Simulation summary

* the gas-phase ion-pair formation e⁻ + SiCpH2 → SiCpH⁺ + H⁻ + e⁻: B2GP-PLYP-D3(BJ)//ωB97X-D3(BJ) (remark: not checked against measurements) reaction threshold energy from thermochemistry at 0 K 9.07 eV
* gas-phase dissociative ionization e⁻ + Ru(PhEt)(cod) → Ru(cod) + PhEt⁺ + 2 e⁻, PhEt: ethylbenzene, cod: 1,5-cyclooctadiene: B2GP-PLYP-D3(BJ)//ωB97X-D3(BJ) (remark: not checked against measurements) reaction threshold energy from thermochemistry at 0 K 11.64 eV
* Ir(PF₃)⁺ + Cl + 2e⁻ channel in electron ionization of gaseous IrCl(PF₃): PBE0-D3(BJ)//ωB97X-D3(BJ) (remark: not checked against measurements) reaction threshold energy from thermochemistry at 0 K 11.70 eV
* gas-phase dissociative electron attachment e⁻ + TaO(OMe)2 → TaO(OMe) + OCH3⁻: r2SCAN-D4//ωB97X-D3(BJ) (remark: not checked against measurements) reaction threshold energy from thermochemistry at 0 K 3.60 eV
* the gas-phase dissociative ionization e⁻ + SiF2(OH) → SiF2 + OH⁺ + 2 e⁻: CCSD(T)//ωB97X-D3(BJ) (remark: not checked against measurements) reaction threshold energy from thermochemistry at 0 K 16.33 eV
* RuF⁺ + O + 2e⁻ channel in electron ionization of gaseous RuOF: ωB97M-V//ωB97X-D3(BJ) (remark: not checked against measurements; a ground state's spin is unsure) reaction threshold energy from thermochemistry at 0 K 13.21 eV
* the gas-phase ion-pair formation e⁻ + As(OEt)2 → As(OEt)⁻ + OEt⁺ (rearranged) + e⁻: r2SCAN-D4//ωB97X-D3(BJ) (remark: not checked against measurements) reaction threshold energy from thermochemistry at 0 K 8.43 eV
* gas-phase electron-impact dissociative ionization e + CF₃SF₅ → SF₅⁺ + CF₃ + 2e, parent molecule: trifluoromethylsulfur pentafluoride: r2SCAN-D4//ωB97X-D3(BJ) (remark: not checked against measurements) reaction threshold energy from thermochemistry at 0 K 12.30 eV
* the gas-phase dissociative ionization e⁻ + BMe(PH3) → B(PH3)⁺ + CH3 + 2 e⁻: PBE0-D3(BJ)//ωB97X-D3(BJ) (remark: not checked against measurements; a ground state's spin is unsure) reaction threshold energy from thermochemistry at 0 K 10.91 eV
* gas-phase negative ion formation via e⁻ + TiClBr₃ → TiClBr₂⁻ + Br: CCSD(T)//ωB97X-D3(BJ) (remark: not checked against measurements; some of this molecule's thresholds have a large triples correction) reaction threshold energy from thermochemistry at 0 K 1.20 eV
* gas-phase ion-pair formation e⁻ + Fe(CO)3(SMe2) → Fe(CO)3⁻ + Me2S⁺ + e⁻: B2GP-PLYP-D3(BJ)//ωB97X-D3(BJ) (remark: not checked against measurements; a ground state's spin is unsure; spin-contaminated) reaction threshold energy from thermochemistry at 0 K 8.06 eV
* gas-phase dissociative electron attachment e⁻ + GeMe2(vinyl) → GeMe(vinyl) + CH3⁻: B2GP-PLYP-D3(BJ)//ωB97X-D3(BJ) (remark: not checked against measurements) reaction threshold energy from thermochemistry at 0 K 2.01 eV
* gas-phase negative ion formation via e⁻ + AsBr₃ → AsBr₂⁻ + Br: B2GP-PLYP-D3(BJ)//ωB97X-D3(BJ) (remark: not checked against measurements; a ground state's spin is unsure) reaction threshold energy from thermochemistry at 0 K 0.69 eV
* gas-phase dissociative electron attachment e⁻ + SnCl4(OMe2) → SnCl3(OMe2)⁻ (as loosely held pieces) + Cl: r2SCAN-D4//ωB97X-D3(BJ) (remark: not checked against measurements) reaction threshold energy from thermochemistry at 0 K -0.39 eV
* gas-phase dissociative electron attachment e⁻ + SiF3(dmp) → SiF3 + dmp⁻, dmp: 3-dimethylaminopropyl: ωB97M-V//ωB97X-D3(BJ) (remark: not checked against measurements) reaction threshold energy from thermochemistry at 0 K 4.46 eV
* electron-impact ion-pair formation from gas-phase O₂CH giving CO₂⁺ and H⁻, parent molecule: the neutral radical of the formato ligand: r2SCAN-D4//ωB97X-D3(BJ) (remark: not checked against measurements) reaction threshold energy from thermochemistry at 0 K 12.55 eV
* gas-phase negative ion formation via e⁻ + IrCl₂Br₂ → IrClBr₂⁻ + Cl: CCSD(T)//ωB97X-D3(BJ) (remark: not checked against measurements; a ground state's spin is unsure) reaction threshold energy from thermochemistry at 0 K -1.27 eV
* gas-phase dissociative electron attachment e⁻ + BH2Et → BH2 + C2H5⁻: B2GP-PLYP-D3(BJ)//ωB97X-D3(BJ) (remark: not checked against measurements) reaction threshold energy from thermochemistry at 0 K 4.58 eV
* gas-phase negative ion formation via e⁻ + SnOCl₂ → SnOCl⁻ + Cl: B2GP-PLYP-D3(BJ)//ωB97X-D3(BJ) (remark: not checked against measurements) reaction threshold energy from thermochemistry at 0 K -0.53 eV
* the gas-phase dissociative electron attachment e⁻ + AlHPh → AlH⁻ + Ph: PBE0-D3(BJ)//ωB97X-D3(BJ) (remark: not checked against measurements) reaction threshold energy from thermochemistry at 0 K 2.16 eV
* gas-phase dissociative ionization e⁻ + ZnCl2(py) → ZnCl(py) + Cl⁺ + 2 e⁻, py: pyridine: B2GP-PLYP-D3(BJ)//ωB97X-D3(BJ) (remark: not checked against measurements) reaction threshold energy from thermochemistry at 0 K 17.60 eV
* the gas-phase dissociative electron attachment e⁻ + HfMe4 → HfMe3⁻ + CH3: r2SCAN-D4//ωB97X-D3(BJ) (remark: not checked against measurements) reaction threshold energy from thermochemistry at 0 K 2.96 eV
* the gas-phase dissociative ionization e⁻ + SiCl2(SH) → SiCl(SH) + Cl⁺ + 2 e⁻: PBE0-D3(BJ)//ωB97X-D3(BJ) (remark: not checked against measurements) reaction threshold energy from thermochemistry at 0 K 15.94 eV
* gas-phase dissociative ionization e⁻ + Rh(EtCp)(C2H4)2 → Rh(EtCp)(C2H4) + C2H4⁺ + 2 e⁻: ωB97M-V//ωB97X-D3(BJ) (remark: not checked against measurements) reaction threshold energy from thermochemistry at 0 K 11.80 eV